Computed values

r2SCAN ΔSCF on r2SCAN+rVV10 geometries gives a surface N atom (bonded to 2 Si, and to O of the adsorbate; 0.3 Å above the adsorbate-free surface's top heavy atom) beside reacted O3 (split into OH (with H from the slab, on Si), O (on Si) and O (on N)) on β-Si3N4(0001) with 6.0 Si-H and 6.0 NH per nm² (coverage 0.67 × 10¹⁴ cm⁻²) (remark: its lab check passed, but had no case like this; other products may be lower; less sure, as electrons probably drifted into a level that the hole pulls down) a BE(N 1s) relative to E_vac of the surface prior to adsorption (single-line experimental calibration) of 404.01 eV, a ΔBE(N 1s) vs. the substrate peak of 2.53 eV and a final-state component of the N 1s CLS (referenced to the substrate line) of -0.53 eV.